* Pca2₁ Hf₀.₅Zr₀.₅O₂ with 6.25% Sn on the cation sites, (001) film biaxially strained by +2%, one Hf₁₅Zr₁₅Sn₂O₆₄ SQS, P reversal in 32 f.u., lowest path found, path unconstrained: r²SCAN+rVV10 volume per cation at the transition state 34.72 Å^3, computed energy gap (at the transition state) 4.5 eV
* cubic gallium phosphide, missing gallium atom neighboring a tellurium dopant on a phosphorus site, charge +1, spin 3/2, about C3v symmetry, nucleus: P with 4 Ga at 2.36 Å, 3.79 Å from the atom with the most spin, mean of 6 alike: PBEsol on HSE06 geometries (remark: the ground state is unsure; not a gapped ground state in this method) spin density integrated over the atom's Voronoi cell 0.049 electrons
* vacuum-separated HfO₂ (112) slab containing 8 cation planes and constructed from the tetragonal structure (space group P42/nmc), 3 adsorbed NH₃ per face per 36 Å² surface unit cell, indices based on a 3.6 × 3.6 × 5.2 Å unit cell: LDA on r²SCAN+rVV10 geometries (remark: not checked against measurements; the film left that phase as it relaxed, and what it became depends on the search) slab energy in excess of the bulk crystal and free NH₃ at 0 K, divided by the total area of both surfaces -0.272 J/m2, ΔE vs. bulk m-phase (P21/c) and free NH₃ at 0 K 37.5 meV per cation
* near-interface H_i at the GaN(11̄00)/SiO₂ interface, on the a-SiO₂ side, 0.1 Å from interface 1, bonds to N: 1 at charge +1, 1 at charge -1: HSE (remark: one site in one model; the H stays a proton, with its electrons on the stack's own atoms; this method missed its lab check; includes rebonding) optical (vertical) defect level for charge 0 → -1, referenced to the valence band edge of GaN 3.85 eV, relaxation energy after the vertical transition from charge 0 to -1 0.90 eV, optical (vertical) defect level for charge -1 → 0, referenced to the valence band edge of GaN 1.86 eV, relaxation energy after the vertical transition from charge -1 to 0 1.09 eV, configuration coordinate displacement ΔQ for the 0/-1 transition 4.2 amu^½ Å
* elementary step CF₃CCHC(CF₃)O* → CF₃CCHC(CF₂)O* + F* on the Al/Cu-terminated θ-CuAl₂(101) surface: RPBE//rev-vdW-DF2 Ea from the adsorbed reactant 0.28 eV
* the gas-phase dissociative ionization e⁻ + MnCp(CO)(N2) → MnCp(N2) + CO⁺ + 2 e⁻: ωB97M-V//ωB97X-D3(BJ) (remark: not checked against measurements; a ground state's spin is unsure) thermodynamic threshold energy at 0 K 15.17 eV
* interstitial H in amorphous In-Ga-Sn-Zn oxide (In:Ga:Sn:Zn = 2:1:1:2): r²SCAN (remark: a learned potential made the glass; the activation energy is too high, to judge by measurements on In-Ga-Zn oxides) spread (σ) between samples of the long-range migration energy barrier from the most stable site, charge +1 0.17 eV
* Zn₂SnO₄ (P₄₁₂₂) with Sb at 6.25% of the Sn positions and a dopant density of 7.7×10^20 cm^-3, periodic neutral impurities, r2SCAN lattice of the undoped host, spin-orbit coupling neglected: TASK on r²SCAN geometries (remark: not checked against measurements) dopant-induced energy shift of the lowest-lying state split from the valence-band edge -0.254 eV, weight of the lowest split VBM level in the spectral function 7 %, doping-induced shift of the second-lowest VBM-derived level -0.012 eV, share of the valence-band-edge spectral weight in the second-lowest split level 91 %
* H₃O⁺-assisted aqueous reaction of HF with the low-k SiOCH model cluster Si(CH₃)₂(OH)-OSiH₃ that breaks the Si–O bond, 3 extra explicit H2O, [preassociated etchant] = 1 M, direct route, no adduct: ωB97M-V/SMD//B3LYP-D4 (remark: this method missed its lab check) complexation free energy at 25 °C (reactant complex minus separated reactants) 21.2 kJ mol⁻¹, relative Gibbs energy of the TS at 25 °C (Si-F formation, Si-O cleavage and 2 H transfers, separated reactants = 0) 81.5 kJ mol⁻¹
* CoCp2 adsorbed on 4H-SiC(0001), with one H on each top Si atom, 1.02 intact molecules per nm²: r²SCAN+rVV10 (remark: the gap nearly closes, so it's sensitive to the cell and method) net charge of the adsorbed species by Bader partitioning 0.02 e, vacuum level shift upon adsorption -0.18 eV, adsorbate magnetic moment, Hirshfeld spin analysis, magnitude 0.98 μB
* amorphous In-Zn oxide (In:Zn = 1:2), Zn atom (bonded to 4 O; to 5 O without the defect; 2.17 Å from the defect) at an O vacancy (charge 0; the missing O was bonded to 1 In and 3 Zn; nearest metals Zn at 1.6 Å, In at 1.6 Å, Zn at 2.2 Å, Zn at 2.8 Å and In at 3.3 Å): r²SCAN (remark: not checked against measurements; a learned potential made the glass; it may ionize in a larger cell; with the core hole its sign may differ) ΔEB(Zn 1s, initial state) with respect to the pristine-film Zn average 0.45 eV, initial-state zinc 1s core-electron binding energy minus that of the same atom without the defect 0.29 eV
* tetragonal SrTiO3 (I4/mcm), Mg on Ti's site, net spin 1 μB at charge -1 and 0 μB at charge -2: HSE (remark: one charge is never the lowest (negative U); depends on the cell's size; may include a distortion of the host itself; such values missed their lab check) effective phonon energy ħΩ in charge state -1, along the -1/-2 configuration coordinate 31 meV, energy released on relaxing charge state -2 from the equilibrium geometry of charge state -1 to its own 1.43 eV, Huang–Rhys factor in charge state -2, starting from the geometry of charge state -1 35, effective phonon energy ħΩ in charge state -2, along the -1/-2 configuration coordinate 36 meV, emission bandwidth at 0 K for electron capture by a center of charge -1 0.65 eV
* the reaction Ru(MeCp)2* → Ru(MeCp)* + (MeCp)* on Ru(0001) precovered with 1.3 (MeCp) per nm², 1.59 nm² cell: optB88-vdW//rev-vdW-DF2 (remark: the same calculation in rev-vdW-DF2 missed its lab check on clean surfaces' barriers; DFT didn't follow the whole path) Ea from the adsorbed reactant 1.47 eV, transition-state energy relative to the gas-phase reactant 0.45 eV
* pristine α-quartz SiO₂(0001) reconstructed to close the surface with siloxane bridges, reaction SiH2(NEt2)2 → SiH2(NEt2)* + NEt2* (dissociative adsorption), periodic cell with a 1.44 nm² cross section: RPBE//r²SCAN+rVV10 (remark: not checked against measurements) adsorption energy prior to reaction (negative values indicate binding) 0.37 eV
* amorphous oxide of In and Ga in the atomic ratio 3:1, O atom (bonded to 2 In and 1 Ga; to 3 In and 1 Ga without the defect; 2.55 Å from the defect) at interstitial H (charge -1; as H on metal; nearest metals In at 1.8 Å, In at 2.0 Å, Ga at 2.9 Å, In at 3.1 Å and In at 3.3 Å): LAK on r²SCAN geometries (remark: such values missed their lab check; a learned potential made the glass; usually not the lowest form at this charge) C_Q (e²qQ/h) of ¹⁷O -2.75 MHz
* amorphous oxide of Ga and Zn in the atomic ratio 1:2, Zn atom (bonded to 4 O; 2.46 Å from the defect) at interstitial H (charge +1; as a hydroxyl; nearest metals Zn at 2.5 Å, Zn at 2.5 Å, Zn at 2.5 Å, Zn at 2.8 Å and Zn at 2.8 Å): r²SCAN (remark: such values missed their lab check; a learned potential made the glass; the sign means little, as η is near 1) C_Q(⁶⁷Zn) -18.8 MHz, electric field gradient asymmetry parameter 0.93
* monoclinic ZrO2 (P21/c), Mg on Zr's site next to a vacancy of O, charge -1, spin 1/2, on the O site with 3 Zr at a mean 2.09 Å, about C1 symmetry, nucleus: Mg with 6 O at 2.04 to 2.36 Å, part of the defect, 4.22 Å from the atom with the most spin: HSE (remark: the isotropic part lacks core polarization) ²⁵Mg isotropic hyperfine coupling constant -2.45 MHz, b(²⁵Mg) = (A∥ − a)/2 -0.35 MHz
* amorphous In-Ga-Zn oxide (In:Ga:Zn = 3:2:1), O atom (bonded to 3 In and 1 Ga; 2.98 Å from the defect) at an O vacancy (charge +2; the missing O was bonded to 3 In and 1 Ga; nearest metals In at 2.3 Å, In at 2.4 Å, Ga at 2.4 Å, In at 2.5 Å and Ga at 3.7 Å): HSE06 on r²SCAN geometries (remark: such values missed their lab check; a learned potential made the glass) C_Q (e²qQ/h) of ¹⁷O -1.83 MHz
* As vacancy near the interface of In₀.₅Ga₀.₅As strained in-plane to the InP(001) lattice, 9.6 Å into In₀.₅Ga₀.₅As from interface 2, local environment 2 Ga + 2 In: r²SCAN (remark: one site in one model; not converged with the cell's size; the same calculation in HSE06 missed its lab check) effective correlation energy U (negative for negative-U behavior), charge state 0 -0.06 eV, effective correlation energy U (negative for negative-U behavior), charge state -1 0.40 eV
* surface reaction CHCCHCHCHCCH(ads) + O(ads) → CHCCHCHCHCC(ads) + OH(ads) on Rh(100): rev-vdW-DF2 dTS(C-H), breaking bond 1.37 angstrom, d(H–O) at the transition state for the incipient bond 1.36 angstrom, ν‡ (magnitude of the imaginary frequency, fixed slab) 1717 cm-1, net charge on the adsorbate at the saddle point (Bader partitioning) -1.34 e, ZPE difference between transition state and initial state -0.13 eV
* single indium adatom at an A-type step, with its square microfacet, on Ir(111): r²SCAN+rVV10 (remark: this method missed its lab check on metal adatoms) Ead at the lower side of the step edge (isolated-atom reference, negative = stable) -4.910 eV
* supported Co cluster (6 atoms) on clean TiO₂(110) in the rutile structure, without surface reaction: rev-vdW-DF2 (remark: the same calculation in r2SCAN+rVV10 missed its lab check; another search's cluster is lower in this method; depends on the slab's thickness) E(heaped or upright) − E(flat-lying) -0.71 eV
* Li and Al co-doped wurtzite ZnO (16.7% and 16.7% of cation sites, respectively), zero external stress, single Zn₃₂Li₈Al₈O₄₈ SQS cell, lowest-lying free (unconstrained) switching path found, 48-f.u. cell: r²SCAN+rVV10 (remark: not checked against measurements) energy barrier for polarization reversal 46.2 meV per formula unit
* GaN:Ca,Hf (16.7 and 16.7 cat%, respectively), layered hexagonal structure with the layers fixed flat, εxx = εyy = 0% referred to the wurtzite phase's (0001) plane, one SQS realization, Ga₃₂Ca₈Hf₈N₄₈: DFT-LDA (remark: not checked against measurements) total energy difference with respect to the wurtzite-phase film 320.1 meV per formula unit
* adsorbed cyclo[C(CHCH₃)CHCHCHCH] on the Al-terminated NiAl(100) surface: rev-vdW-DF2 adsorption zero-point energy difference, adsorbed minus free state -0.01 eV, net charge of the adsorbed species by Bader analysis -1.61 e, work function change upon adsorption at one adsorbate per 1.0 nm² -0.61 eV, ω_max of the adsorbate (harmonic) 3110 cm-1
* amorphous In-Ga oxide (In:Ga = 2:1), In atom (bonded to 6 O; 3.73 Å from the defect) at an O vacancy (charge 0; the missing O was bonded to 1 In and 2 Ga; nearest metals In at 1.8 Å, Ga at 1.8 Å, Ga at 2.7 Å, Ga at 3.0 Å and In at 3.6 Å): HSE06 on r²SCAN geometries (remark: such values missed their lab check, which had only other elements; a learned potential made the glass; the structure isn't a minimum in HSE06; it may ionize in a larger cell) C_Q(¹¹⁵In) -129 MHz
* H/Ge(111) (1 ML, on-top sites), ordered monolayer of the alkene C6H12 (Ge-H* + R-CH=CH2 → Ge-CH2CH2R*, R = butyl), 3.61 × 10¹⁴ molecules/cm², 1 per cell: BEEF-vdW on rev-vdW-DF2 geometries (remark: this kind of calculation missed its lab check; such changes were mostly too negative) WF shift vs. uncoated substrate (flat-band vacuum-level step) -0.71 eV
* trinickel silicide (Ni₃Si) (Pm3̄m), interstitial magnesium atom: optB86b-vdW on r²SCAN geometries (remark: not checked against measurements; it pushes an atom of Ni off its site) Mg defect formation energy (reference: elemental bulk Mg) 3.65 eV
* α-Ti (P63/mmc), Pd migration by the vacancy mechanism, path: the lowest for long-range travel within one plane, on Ti's site, paired with a vacancy of Ti: GGA-PBEsol (remark: a rival form or path lies close; this method missed its lab check) ΔP_min, lowest principal value of the transition-state elastic dipole tensor less the orientational average of the ground-state one (P > 0 for expansion) -3.0 eV, middle principal value of the elastic dipole difference between the transition state and the orientational average of the ground state, positive for expansion 0.6 eV, largest eigenvalue of ΔPij = Pij(saddle) − ⟨Pij(ground state)⟩ averaged over orientations (positive for lattice expansion) 4.9 eV
* hydrogen-covered germanium (001) 2×1 surface, reaction GeH3SiH3(g) + H* → GeH3* + SiH4(g) (exchange with a surface group; the two bonds swap partners) at a surface Sn atom next to Ge, 2.56 nm² slab cell: ωB97M-V//r²SCAN+rVV10 (remark: not checked against measurements) activation barrier from the adsorbed state 2.13 eV, transition state energy with respect to the isolated reactants 1.66 eV, overall kinetic barrier for reaction and desorption (largest cumulative climb between any state and a later one) 2.13 eV
* adsorbate-free AlN(101̄0), reaction TiCl4 → TiCl3* + Cl* (dissociative adsorption), 0.93 nm² slab cell: HSE06-D3(BJ)//r²SCAN+rVV10 (remark: not checked against measurements; other bonds change too) energy of reaction, from isolated reactants to product -4.64 eV
* adsorbate-free Mo(110), band of the skeletal bend at C bonded to O and W (mixed with the skeletal bend at W bonded to five C and four Mo; skeletal bend at C bonded to three Mo, O and W; 3 modes per cell) at the reacting site after the step W(CO)6 → W(CO)5* + CO*, lateral cell size 1.1 nm²: r²SCAN+rVV10 (remark: not checked against measurements; the product may have lower forms) surface-normal component of the infrared intensity per cell 16 km/mol